First-principles data

When Rh6CuNiAl4 (I4/mmm) is calculated with SevenNet-0 (machine-learned potential), the atomic volume is 13.5 Å3/atom.
We ran PET-OMat-S (machine-learned potential) on CoAg2Cu (R3m) and found that its atomic volume is 14.7 Å3/atom.